Computed values

Cu2ZrF8 [I222, #23] by r2SCAN+U -> magnitude of C_Q(Zr) 30.9 MHz, frequency of the uppermost Zr NQR line 8.65 MHz
CsRb2SrCl5 [Immm] by r2SCAN+rVV10 -> magnitude of C_Q(Rb) 10.7 MHz, frequency of the uppermost Rb NQR line 5.44 MHz, V_zz(Sr) 1.99 ×10²¹ V/m², asymmetry parameter η of the Sr EFG tensor 0.31, magnitude of C_Q(Sr) 14.7 MHz, frequency of the uppermost Sr NQR line 2.42 MHz
Ta2MoZn [P4/mmm] by r2SCAN -> magnitude of C_Q(Mo) 2.09 MHz, frequency of the uppermost Mo NQR line 0.628 MHz, V_zz(Zn) -1.40 ×10²¹ V/m², asymmetry parameter η of the Zn EFG tensor 0.00, magnitude of C_Q(Zn) 4.13 MHz, frequency of the uppermost Zn NQR line 1.24 MHz
Ba2ZnGa3Ge4 [P-4m2, #115] by r2SCAN -> magnitude of C_Q(Zn) 0.228 MHz, frequency of the uppermost Zn NQR line 0.068 MHz
Cs2LiAg3F12 [R-3, #148] by r2SCAN -> magnitude of C_Q(Li) 0.017 MHz, frequency of the uppermost Li NQR line 0.008 MHz, V_zz(Ag) -22.1 ×10²¹ V/m², asymmetry parameter η of the Ag EFG tensor 0.05
Sc2PdCuIn4 [Amm2, #38] by r2SCAN -> magnitude of C_Q(Cu) 11.0 MHz, frequency of the uppermost Cu NQR line 5.57 MHz
Mn4CoZnN2 [P-6m2, #187] by r2SCAN -> magnitude of C_Q(Zn) 16.6 MHz, frequency of the uppermost Zn NQR line 4.99 MHz, V_zz(N) -0.96 ×10²¹ V/m², asymmetry parameter η of the N EFG tensor 0.25, magnitude of C_Q(N) 0.474 MHz, frequency of the uppermost N NQR line 0.385 MHz
TaSbO4 [Pc, #7] by r2SCAN -> magnitude of C_Q(Sb) 344 MHz, frequency of the uppermost Sb NQR line 103 MHz
(O2)Zn2F5 [Cmmm, #65] by r2SCAN -> magnitude of C_Q(O) 8.57 MHz, frequency of the uppermost O NQR line 2.56 MHz
BaRhZn2In [P4/mmm] by r2SCAN -> magnitude of C_Q(In) 588 MHz, frequency of the uppermost In NQR line 98.1 MHz
Sr2CaBi2 [P-3m1, #164] by r2SCAN+rVV10 -> magnitude of C_Q(Ca) 1.21 MHz, frequency of the uppermost Ca NQR line 0.259 MHz, V_zz(Bi) -5.05 ×10²¹ V/m², asymmetry parameter η of the Bi EFG tensor 0.00, magnitude of C_Q(Bi) 51.5 MHz, frequency of the uppermost Bi NQR line 8.59 MHz
ZnCrF6 [R-3, #148] by r2SCAN+U -> magnitude of C_Q(Cr) 38.0 MHz, frequency of the uppermost Cr NQR line 19.0 MHz, V_zz(F) 12.4 ×10²¹ V/m², asymmetry parameter η of the F EFG tensor 0.14